Q: What does HISS give for a single added water, H₂O or 2OH, in amorphous In–Ga–O (In:Ga = 3:1 at.) (at a site beside a void where it rests at charge 0 as two hydroxyls, with O bonded to Ga at 2.17 Å, In at 2.21 Å, In at 2.29 Å, and O bonded to In at 2.16 Å, In at 2.19 Å, In at 2.35 Å) (remark: a learned potential made the glass; not checked against measurements, and a related check on crystals missed; one site in one model)?
A: The energy change on splitting the molecule into two hydroxyl groups is -1.08 eV.